[rMS-RPBEl] trinickel boride (Ni3B) (R-3c): ΔH_f = -0.03 eV atom⁻¹ [measured: Ni3B (orthorhombic, Pnma): formation enthalpy -88.9 kJ/mol (298 K)]
[r2SCAN meta-GGA] LaScAuSi2 (I-4m2): electrical resistivity at 300 K = 76.0 micro-ohm cm
[evGW0@r2SCAN] potassium copper antimonide K5CuSb2 (R-3m): calculated lowest direct bandgap = 2.015 eV
[r2SCAN meta-GGA] Mo4W5 intermetallic (P-3m1), +3% shear strain between [1-100] and [0001] (remark: without LO-TO splitting): ω_max(Γ) = 262 1/cm
[DFT (PBEsol)] B19 TiPt (Pmma), +2% biaxial strain in the (001) plane, other dimensions held: electronic density of states near the Fermi level (within about 0.2 eV) = 1.050 states/eV per atom, mean Fermi velocity ⟨v_F⟩ = 3.237 10⁵ m/s, strain energy = 18.26 meV/atom, avg. in-plane stress (+ = tension) = 9.055 GPa
[SG4] Hf2NbInC (P4/mmm): ΔH_f = -0.45 eV atom⁻¹
[r2SCAN meta-GGA] PtAu3 (C2/m), +2.4% biaxial strain in the (001) plane, other dimensions held: mean nearest-neighbour distance = 2.876 Å, shortest bond length from Pt to its first coordination sphere = 2.885 Å, maximum first-shell Pt–neighbour separation r_max = 3.010 Å
[MACE-MPA-0 (machine-learned potential)] yttrium nickel zinc carbide Y2NiZnC (P4/mmm) (remark: without LO-TO splitting): ω_max(Γ) = 717 1/cm
[DFT (PBEsol)] Y2ZrScSn4 (Cm): electronic density of states near the Fermi level (within about 0.4 eV) = 0.513 states/eV per atom, G_Hill = 39.92 GPa, modulus of elasticity (Hill average) = 102.8 GPa, highest phonon frequency at q = 0 for the cell used in the calculation = 210.5 1/cm, energy of mixing ΔE_mix (reference states: YScSn2 and YZrSn2, both in space group Amm2) = -2.494 meV/atom, Poisson's ratio ν_H in the Hill approximation = 0.288
[DFT-LDA] tungsten thiotetrachloride (WSCl4) (P-1), at 1.5 GPa: calculated VBM–CBM gap = 1.47 eV
[DFT-LDA] GaAl2As3 (C222) (remark: doubtful): electron effective mass = 0.11 m₀
[DFT (PBEsol)] Pt8Pd2ZnHg (I4/mmm): mean atomic volume = 15.1 Å^3/atom
[DFT (PBEsol)] Ru2Cu intermetallic (I4/mmm): mean atomic volume = 12.9 Å^3/atom
[HLE16] titanium tin sulfide TiSnS4 (P3m1) (remark: doubtful): direction-averaged hole mass m_h (harmonic mean) = 0.324 m₀
[optPBE-vdW] lanthanum yttrium chloride La2YCl3 (C2/m): electronic density of states near the Fermi level (within about 0.4 eV) = 0.824 states/eV per atom, highest phonon frequency at q = 0 for the cell used in the calculation = 249.3 1/cm
[HSE03] TaWCu2 intermetallic (Pm): calculated VBM–CBM gap = 0.00 eV